First-principles data

Crystal  Symmetry  Case  Method  Remark  Result
Ba₂V₃O₉  No. 4  -  r²SCAN0  -  calculated energy of the lowest unoccupied state relative to the highest occupied state 4.152 eV; largest local spin magnetic moment μ_spin 0.817 μB
quadruple perovskite SrFe₄Cu₃O₁₂  -  Fe_Cu⁰ defect, 40 atoms per supercell  DFT-HSE06  doubtful  net spin magnetisation per cell 33 μB; largest local spin magnetic moment μ_spin 4.176 μB